First-principles data

PBEsol gives Zr₂NiGa₃ (R3̄m) a density of states within about 0.4 eV of the Fermi level of 0.814 states/eV per atom and a highest zone-centre vibration of the computed cell of 296.3 cm⁻¹.
PBEsol predicts that BaSrPtBr (P2₁/m) has an elastic Debye temperature of 156.0 K.
BEEF-vdW predicts that D022 TaNi₃ (I4/mmm) has a density of states within about 0.2 eV of the Fermi level of 0.388 states/eV per atom and a mean Fermi velocity of 4.300 10⁵ m/s.
MS-PBEl gives ordered Cs₀.₆Li₀.₄Br (Imm2) a volume of 37.5 Å³ per atom.
PBEsol predicts that AgCo₂Al₃ (P4/mmm) has a volume of 12.8 Å³ per atom.
EAM (force field) predicts that CoPt4Ni (P4/mmm) (+0.75% uniaxial strain along [100]) has a lowest optical phonon at the zone centre (negative if imaginary) of 58.46 cm⁻¹.
PBEsol predicts that ordered AgCa₀.₅Sr₀.₅Cl₃ (R3) (remark: doubtful) has a hole mass (harmonic mean over directions) of 1.325 m_e.
PBEsol predicts that Sr₄BaZn (P4/mmm) has a volume of 44.3 Å³ per atom.
r2SCAN predicts that LaRhF₆ (R3̄) (remark: doubtful) has a hole mass (harmonic mean over directions) of 5.046 m_e.
r2SCAN predicts that ordered Rb₀.₅K₀.₅LiSe (P4mm) (+3% biaxial strain parallel to (110), zero out-of-plane strain) has a lowest optical phonon at the zone centre (negative if imaginary) of 68.40 cm⁻¹, a mean electronic relative permittivity of 3.682 and a long-wavelength refractive index (mean over directions) of 1.919.
LDA gives ScAgTe₂ (R3m) an energy relative to the P-3m1 structure of 18.45 meV/atom.
r2SCAN predicts that ScMnFe4 (F-43m) has a net moment of 2.16 μB per atom.